Simulation summary

Within Boltzmann equation in the hybrid HSE06, with Zr's mass set to 300, Zr(SO4)2 [Pnma] (temperature: 300, mass of: Zr, mass: 300.0) is found to have a mean width of the phonons, as a share of their frequency, at 300 K by the Boltzmann equation in HSE06, with one element's mass changed of 8.38 %.
Gd2H4S [R-3m] (temperature: 300, mass of: H, mass: 16.0) was studied in Boltzmann equation in the hybrid HSE06, with H's mass set to 16, where its mean width of the phonons, as a share of their frequency, at 300 K by the Boltzmann equation in HSE06, with one element's mass changed equals 1.77 %, its share of the lattice thermal conductivity that is tunnelling between modes at 300 K by the Boltzmann equation in HSE06, with one element's mass changed equals 3.19 %, its share of the heat-carrying phonons' scattering that is by four-phonon collisions at 300 K by the Boltzmann equation in HSE06, with one element's mass changed equals 5.0 % and its free path beyond which half of the heat is carried at 300 K by the Boltzmann equation in HSE06, with one element's mass changed equals 22.1 nm.
AlVO3 [R-3] (temperature: 300, mass of: V, mass: 27.0) was studied in Boltzmann equation in the hybrid HSE06, with V's mass set to 27, where its mean width of the phonons, as a share of their frequency, at 300 K by the Boltzmann equation in HSE06, with one element's mass changed equals 0.84 %, its share of the lattice thermal conductivity that is tunnelling between modes at 300 K by the Boltzmann equation in HSE06, with one element's mass changed equals 2.18 %, its share of the heat-carrying phonons' scattering that is by four-phonon collisions at 300 K by the Boltzmann equation in HSE06, with one element's mass changed equals 3.4 % and its free path beyond which half of the heat is carried at 300 K by the Boltzmann equation in HSE06, with one element's mass changed equals 38.1 nm.
Within Boltzmann equation in the hybrid HSE06, with S's mass set to 80, Sc2SiS [I41/amd] (temperature: 300, mass of: S, mass: 80.0) is found to have a mean width of the phonons, as a share of their frequency, at 300 K by the Boltzmann equation in HSE06, with one element's mass changed of 0.53 %, a share of the lattice thermal conductivity that is tunnelling between modes at 300 K by the Boltzmann equation in HSE06, with one element's mass changed of 2.17 %, a share of the heat-carrying phonons' scattering that is by four-phonon collisions at 300 K by the Boltzmann equation in HSE06, with one element's mass changed of 14.4 % and a free path beyond which half of the heat is carried at 300 K by the Boltzmann equation in HSE06, with one element's mass changed of 35.1 nm.
ilmenite-type MnGeO3 [R-3] (temperature: 300, mass of: Ge, mass: 47.9) was studied in Boltzmann equation in the hybrid HSE06, with Ge's mass set to 47.9, where its mean width of the phonons, as a share of their frequency, at 300 K by the Boltzmann equation in HSE06, with one element's mass changed equals 1.80 %, its share of the lattice thermal conductivity that is tunnelling between modes at 300 K by the Boltzmann equation in HSE06, with one element's mass changed equals 4.06 %, its share of the heat-carrying phonons' scattering that is by four-phonon collisions at 300 K by the Boltzmann equation in HSE06, with one element's mass changed equals 7.9 % and its free path beyond which half of the heat is carried at 300 K by the Boltzmann equation in HSE06, with one element's mass changed equals 45.1 nm.
CrMn2SbO6 [R3] (temperature: 300, mass of: O, mass: 64.0) was studied in Boltzmann equation in the hybrid HSE06, with O's mass set to 64, where its mean width of the phonons, as a share of their frequency, at 300 K by the Boltzmann equation in HSE06, with one element's mass changed equals 1.33 %, its share of the lattice thermal conductivity that is tunnelling between modes at 300 K by the Boltzmann equation in HSE06, with one element's mass changed equals 4.86 %, its share of the heat-carrying phonons' scattering that is by four-phonon collisions at 300 K by the Boltzmann equation in HSE06, with one element's mass changed equals 8.0 % and its free path beyond which half of the heat is carried at 300 K by the Boltzmann equation in HSE06, with one element's mass changed equals 29.6 nm.
Ni2CuTeO6 [P1] (temperature: 300, mass of: Cu, mass: 107.9) was studied in Boltzmann equation in the hybrid HSE06, with Cu's mass set to 107.9, where its mean width of the phonons, as a share of their frequency, at 300 K by the Boltzmann equation in HSE06, with one element's mass changed equals 1.86 %, its share of the lattice thermal conductivity that is tunnelling between modes at 300 K by the Boltzmann equation in HSE06, with one element's mass changed equals 3.34 %, its share of the heat-carrying phonons' scattering that is by four-phonon collisions at 300 K by the Boltzmann equation in HSE06, with one element's mass changed equals 6.8 % and its free path beyond which half of the heat is carried at 300 K by the Boltzmann equation in HSE06, with one element's mass changed equals 49.0 nm.
Within Boltzmann equation in the hybrid HSE06, with Se's mass set to 200.6, GaY2Se [Cmcm] (temperature: 300, grain: 20, mass of: Se, mass: 200.6) is found to have a mean width of the phonons, as a share of their frequency, at 300 K by the Boltzmann equation in HSE06, with one element's mass changed of 0.64 %, a share of the lattice thermal conductivity that is tunnelling between modes at 300 K by the Boltzmann equation in HSE06, with one element's mass changed of 1.88 %, a share of the heat-carrying phonons' scattering that is by four-phonon collisions at 300 K by the Boltzmann equation in HSE06, with one element's mass changed of 13.0 % and a free path beyond which half of the heat is carried at 300 K by the Boltzmann equation in HSE06, with one element's mass changed of 27.8 nm.
double perovskite MnNiY2O6 (temperature: 300, mass of: Y, mass: 114.8) was studied in Boltzmann equation in the hybrid HSE06, with Y's mass set to 114.8, where its mean width of the phonons, as a share of their frequency, at 300 K by the Boltzmann equation in HSE06, with one element's mass changed equals 1.80 %, its share of the lattice thermal conductivity that is tunnelling between modes at 300 K by the Boltzmann equation in HSE06, with one element's mass changed equals 6.00 %, its share of the heat-carrying phonons' scattering that is by four-phonon collisions at 300 K by the Boltzmann equation in HSE06, with one element's mass changed equals 5.0 % and its free path beyond which half of the heat is carried at 300 K by the Boltzmann equation in HSE06, with one element's mass changed equals 58.9 nm.
γ-Ni2SiO4 (temperature: 300, mass of: Si, mass: 72.6) was studied in Boltzmann equation in the hybrid HSE06, with Si's mass set to 72.6, where its mean width of the phonons, as a share of their frequency, at 300 K by the Boltzmann equation in HSE06, with one element's mass changed equals 1.06 %, its share of the lattice thermal conductivity that is tunnelling between modes at 300 K by the Boltzmann equation in HSE06, with one element's mass changed equals 2.28 %, its share of the heat-carrying phonons' scattering that is by four-phonon collisions at 300 K by the Boltzmann equation in HSE06, with one element's mass changed equals 3.3 % and its free path beyond which half of the heat is carried at 300 K by the Boltzmann equation in HSE06, with one element's mass changed equals 92.1 nm.
Within Boltzmann equation in the hybrid HSE06, with Rh's mass set to 45, RhNiTeO6 [P42nm] (temperature: 300, mass of: Rh, mass: 45.0) is found to have a mean width of the phonons, as a share of their frequency, at 300 K by the Boltzmann equation in HSE06, with one element's mass changed of 0.76 %, a share of the lattice thermal conductivity that is tunnelling between modes at 300 K by the Boltzmann equation in HSE06, with one element's mass changed of 1.06 %, a share of the heat-carrying phonons' scattering that is by four-phonon collisions at 300 K by the Boltzmann equation in HSE06, with one element's mass changed of 2.6 % and a free path beyond which half of the heat is carried at 300 K by the Boltzmann equation in HSE06, with one element's mass changed of 106.1 nm.
SnLa2Te [I41/amd] (temperature: 300, grain: 20, mass of: Te, mass: 79.0) was studied in Boltzmann equation in the hybrid HSE06, with Te's mass set to 79, where its mean width of the phonons, as a share of their frequency, at 300 K by the Boltzmann equation in HSE06, with one element's mass changed equals 0.55 %, its share of the lattice thermal conductivity that is tunnelling between modes at 300 K by the Boltzmann equation in HSE06, with one element's mass changed equals 1.46 %, its share of the heat-carrying phonons' scattering that is by four-phonon collisions at 300 K by the Boltzmann equation in HSE06, with one element's mass changed equals 12.8 % and its free path beyond which half of the heat is carried at 300 K by the Boltzmann equation in HSE06, with one element's mass changed equals 54.7 nm.
Within Boltzmann equation in the hybrid HSE06, with Mg's mass set to 63.5, Cu2MgP2O8 [P-1] (temperature: 300, mass of: Mg, mass: 63.5) is found to have a mean width of the phonons, as a share of their frequency, at 300 K by the Boltzmann equation in HSE06, with one element's mass changed of 3.70 %, a share of the lattice thermal conductivity that is tunnelling between modes at 300 K by the Boltzmann equation in HSE06, with one element's mass changed of 20.37 %, a share of the heat-carrying phonons' scattering that is by four-phonon collisions at 300 K by the Boltzmann equation in HSE06, with one element's mass changed of 16.7 % and a free path beyond which half of the heat is carried at 300 K by the Boltzmann equation in HSE06, with one element's mass changed of 30.2 nm.
Cr2BaO4 [Pmmn] (temperature: 300, mass of: Ba, mass: 40.0) was studied in Boltzmann equation in the hybrid HSE06, with Ba's mass set to 40, where its mean width of the phonons, as a share of their frequency, at 300 K by the Boltzmann equation in HSE06, with one element's mass changed equals 0.81 %, its share of the lattice thermal conductivity that is tunnelling between modes at 300 K by the Boltzmann equation in HSE06, with one element's mass changed equals 2.84 %, its share of the heat-carrying phonons' scattering that is by four-phonon collisions at 300 K by the Boltzmann equation in HSE06, with one element's mass changed equals 2.7 % and its free path beyond which half of the heat is carried at 300 K by the Boltzmann equation in HSE06, with one element's mass changed equals 59.0 nm.
Within Boltzmann equation in the hybrid HSE06, with Si's mass set to 127.6, Sc2SiTe [I41/amd] (temperature: 300, grain: 20, mass of: Si, mass: 127.6) is found to have a mean width of the phonons, as a share of their frequency, at 300 K by the Boltzmann equation in HSE06, with one element's mass changed of 1.25 %, a share of the lattice thermal conductivity that is tunnelling between modes at 300 K by the Boltzmann equation in HSE06, with one element's mass changed of 2.19 %, a share of the heat-carrying phonons' scattering that is by four-phonon collisions at 300 K by the Boltzmann equation in HSE06, with one element's mass changed of 8.5 % and a free path beyond which half of the heat is carried at 300 K by the Boltzmann equation in HSE06, with one element's mass changed of 28.3 nm.
MgVO3 [Cmcm] (temperature: 300, grain: 50, mass of: Mg, mass: 114.8) was studied in Boltzmann equation in the hybrid HSE06, with Mg's mass set to 114.8, where its mean width of the phonons, as a share of their frequency, at 300 K by the Boltzmann equation in HSE06, with one element's mass changed equals 1.89 %, its share of the lattice thermal conductivity that is tunnelling between modes at 300 K by the Boltzmann equation in HSE06, with one element's mass changed equals 2.19 %, its share of the heat-carrying phonons' scattering that is by four-phonon collisions at 300 K by the Boltzmann equation in HSE06, with one element's mass changed equals 11.9 % and its free path beyond which half of the heat is carried at 300 K by the Boltzmann equation in HSE06, with one element's mass changed equals 55.8 nm.
Within Boltzmann equation in the hybrid HSE06, with O's mass set to 40, Mo2O3 [R-3c] (temperature: 300, mass of: O, mass: 40.0) is found to have a mean width of the phonons, as a share of their frequency, at 300 K by the Boltzmann equation in HSE06, with one element's mass changed of 0.28 %, a share of the lattice thermal conductivity that is tunnelling between modes at 300 K by the Boltzmann equation in HSE06, with one element's mass changed of 0.56 %, a share of the heat-carrying phonons' scattering that is by four-phonon collisions at 300 K by the Boltzmann equation in HSE06, with one element's mass changed of 1.5 % and a free path beyond which half of the heat is carried at 300 K by the Boltzmann equation in HSE06, with one element's mass changed of 58.7 nm.
pyrochlore Lu2V2O7 [Fd-3m] (temperature: 300, grain: 50, mass of: Lu, mass: 45.0) was studied in Boltzmann equation in the hybrid HSE06, with Lu's mass set to 45, where its mean width of the phonons, as a share of their frequency, at 300 K by the Boltzmann equation in HSE06, with one element's mass changed equals 24.14 %.
BaMnTeO6 [P312] (temperature: 300, mass of: Ba, mass: 40.0) was studied in Boltzmann equation in the hybrid HSE06, with Ba's mass set to 40, where its mean width of the phonons, as a share of their frequency, at 300 K by the Boltzmann equation in HSE06, with one element's mass changed equals 0.95 %, its share of the lattice thermal conductivity that is tunnelling between modes at 300 K by the Boltzmann equation in HSE06, with one element's mass changed equals 1.63 %, its share of the heat-carrying phonons' scattering that is by four-phonon collisions at 300 K by the Boltzmann equation in HSE06, with one element's mass changed equals 3.8 % and its free path beyond which half of the heat is carried at 300 K by the Boltzmann equation in HSE06, with one element's mass changed equals 35.4 nm.
Within Boltzmann equation in the hybrid HSE06, with Ag's mass set to 300, Sn2Ag3Ge3P6 [I-43m] (temperature: 300, mass of: Ag, mass: 300.0) is found to have a mean width of the phonons, as a share of their frequency, at 300 K by the Boltzmann equation in HSE06, with one element's mass changed of 2.65 % and a share of the heat-carrying phonons' scattering that is by four-phonon collisions at 300 K by the Boltzmann equation in HSE06, with one element's mass changed of 16.8 %.